Computed values

Within PBE, trigonal PtNbSSe3 (P3m1) is found to have a density of states N(E) averaged over approximately E_F ± 0.2 eV of 0.475 states/eV per atom.

Within rev-vdW-DF2, monoclinic TaGaSe4 (P2/m) (under uniaxial strain of +3% in the [001] direction) is found to have a density of states N(E) averaged over approximately E_F ± 0.2 eV of 0.302 states/eV per atom, an E(ε) − E(0) of 5.008 meV per atom and a stress along the uniaxial loading direction (positive for tension) of 2.212 GPa.

hexagonal diiron silicide (P63/mmc) was studied in PBE, where its density of states N(E) averaged over approximately E_F ± 0.2 eV equals 0.921 states/eV per atom, its spin polarization near the Fermi level equals -36.91 % and its highest spin moment of any atom equals 2.349 μB.

Within r2SCAN, NiAs-type NiTe (P63/mmc) (+1% biaxial strain in the (0001) plane) is found to have a density of states N(E) averaged over approximately E_F ± 0.2 eV of 0.609 states/eV per atom, a mean carrier speed at the Fermi energy of 4.839 10⁵ m/s, an E(ε) − E(0) of 2.150 meV per atom and an avg. in-plane stress (+ = tension) of 1.889 GPa.

tetragonal tungsten triselenide (P4/nmm) was studied in PBEsol (remark: doubtful), where its density of states N(E) averaged over approximately E_F ± 0.2 eV equals 0.243 states/eV per atom.

rhombohedral Au3Na3Sb2 (R-3m) was studied in RPBE (remark: doubtful), where its density of states N(E) averaged over approximately E_F ± 0.2 eV equals 0.043 states/eV per atom.

orthorhombic AlNiTiCo (Pmmm) (at the lattice parameters of CoPtNiAl) was studied in PBEsol, where its density of states N(E) averaged over approximately E_F ± 0.2 eV equals 0.907 states/eV per atom, its mean carrier speed at the Fermi energy equals 2.909 10⁵ m/s, its highest spin moment of any atom equals 0.000 μB, its direction-averaged Drude plasma frequency equals 4.679 eV and its (ρλ)_avg over directions equals 8.005 10⁻¹⁶ Ω m².

Within PBEsol, monoclinic Pt3TiSi3Ge (Pm) (+2% strain along [010], no Poisson relaxation) is found to have a density of states N(E) averaged over approximately E_F ± 0.2 eV of 0.553 states/eV per atom, an E(ε) − E(0) of 3.707 meV per atom and a stress along the uniaxial loading direction (positive for tension) of 3.943 GPa.